VNa6Br8 (Fm-3m, No. 225); r2SCAN+U+rVV10; Vzz at the Na nucleus 0.20 ×10²¹ V/m²; η of the EFG at Na 0.55; absolute value of the nuclear quadrupole coupling constant of sodium 0.505 MHz; highest Na NQR frequency 0.265 MHz; Vzz at the V nucleus 0.00 ×10²¹ V/m²
InCo5La11 (C2/m, No. 12); r2SCAN; Vzz at the In nucleus 3.27 ×10²¹ V/m²; η of the EFG at In 0.63; absolute value of the nuclear quadrupole coupling constant of indium 61.0 MHz; highest In NQR frequency 9.84 MHz
AlPd4Si (Pnma, No. 62); r2SCAN; Vzz at the Al nucleus 0.94 ×10²¹ V/m²; η of the EFG at Al 0.11; absolute value of the nuclear quadrupole coupling constant of aluminum 3.33 MHz; highest Al NQR frequency 0.997 MHz; Vzz at the Si nucleus -2.03 ×10²¹ V/m²; η of the EFG at Si 0.88
GaZn2Y (Amm2, No. 38); r2SCAN; Vzz at the Ga nucleus 1.66 ×10²¹ V/m²; η of the EFG at Ga 0.76; absolute value of the nuclear quadrupole coupling constant of gallium 6.86 MHz; highest Ga NQR frequency 3.75 MHz
Ga4ZnIr3Y2 (P-4m2, No. 115); r2SCAN; Vzz at the Y nucleus 6.39 ×10²¹ V/m²; η of the EFG at Y 0.04; Vzz at the Zn nucleus 3.91 ×10²¹ V/m²; η of the EFG at Zn 0.00; absolute value of the nuclear quadrupole coupling constant of zinc 11.5 MHz; highest Zn NQR frequency 3.46 MHz
Ni2NdSb2 (I4/mmm, No. 139); r2SCAN; Vzz at the Ni nucleus 0.43 ×10²¹ V/m²; η of the EFG at Ni 0.00; absolute value of the nuclear quadrupole coupling constant of nickel 1.66 MHz; highest Ni NQR frequency 0.832 MHz; Vzz at the Sb nucleus 20.7 ×10²¹ V/m²; η of the EFG at Sb 0.00
Ga2Ag3Sc4 (C2/m, No. 12); r2SCAN; Vzz at the Ga nucleus 4.88 ×10²¹ V/m²; η of the EFG at Ga 0.00; absolute value of the nuclear quadrupole coupling constant of gallium 20.2 MHz; highest Ga NQR frequency 10.1 MHz
In2IrSr8 (C2/m, No. 12); r2SCAN; Vzz at the In nucleus -7.15 ×10²¹ V/m²; η of the EFG at In 0.88; absolute value of the nuclear quadrupole coupling constant of indium 134 MHz; highest In NQR frequency 20.8 MHz
Ag2EuSrTe2F2 (P4mm, No. 99); r2SCAN; Vzz at the Eu nucleus 8.22 ×10²¹ V/m²; η of the EFG at Eu 0.00; absolute value of the nuclear quadrupole coupling constant of europium 179 MHz; highest Eu NQR frequency 53.8 MHz; Vzz at the F nucleus 0.73 ×10²¹ V/m²; η of the EFG at F 0.82
GaNb3O9 (Pmc21); r2SCAN; Vzz at the Ga nucleus -8.70 ×10²¹ V/m²; η of the EFG at Ga 0.14; absolute value of the nuclear quadrupole coupling constant of gallium 36.0 MHz; highest Ga NQR frequency 18.0 MHz
RhSrC2 (Amm2, No. 38); r2SCAN; Vzz at the Sr nucleus -4.85 ×10²¹ V/m²; η of the EFG at Sr 0.29; absolute value of the nuclear quadrupole coupling constant of strontium 35.7 MHz; highest Sr NQR frequency 5.92 MHz; Vzz at the Rh nucleus 8.17 ×10²¹ V/m²; η of the EFG at Rh 0.94
GaLaO2S (P4mm, No. 99); r2SCAN; Vzz at the La nucleus 2.88 ×10²¹ V/m²; η of the EFG at La 0.00; absolute value of the nuclear quadrupole coupling constant of lanthanum 14.3 MHz; highest La NQR frequency 3.07 MHz; Vzz at the Ga nucleus 0.28 ×10²¹ V/m²; η of the EFG at Ga 0.00
Sn2BaSb2 (R-3m, No. 166); r2SCAN+rVV10; Vzz at the Sb nucleus -10.9 ×10²¹ V/m²; η of the EFG at Sb 0.00; absolute value of the nuclear quadrupole coupling constant of antimony 142 MHz; highest Sb NQR frequency 42.7 MHz
BaNi4In6 (I-42m); r2SCAN; Vzz at the Ba nucleus 7.90 ×10²¹ V/m²; η of the EFG at Ba 0.00; absolute value of the nuclear quadrupole coupling constant of barium 45.1 MHz; highest Ba NQR frequency 22.5 MHz; Vzz at the Ni nucleus -2.39 ×10²¹ V/m²; η of the EFG at Ni 0.05
TbGa2 (P6/mmm); r2SCAN; Vzz at the Ga nucleus 0.58 ×10²¹ V/m²; η of the EFG at Ga 0.00; absolute value of the nuclear quadrupole coupling constant of gallium 2.39 MHz; highest Ga NQR frequency 1.19 MHz
Hf4Al3 (P6/mmm); r2SCAN; Vzz at the Al nucleus 1.32 ×10²¹ V/m²; η of the EFG at Al 0.56; absolute value of the nuclear quadrupole coupling constant of aluminum 4.68 MHz; highest Al NQR frequency 1.33 MHz